Simulation summary

LaCu2Zn2 in I4/mmm, Co incorporated on the Cu sublattice, site fraction 1/10
functional: PBEsol
density of states within about 0.4 eV of the Fermi energy: 0.633 states/eV per atom